{"compound": "C13H24N2O", "space_group": "P2/c", "method": "r²SCAN+rVV10", "H–N nearest-neighbor distance [Å]": 1.02, "C–H nearest-neighbor distance [Å]": 1.09, "C–O nearest-neighbor distance [Å]": 1.25}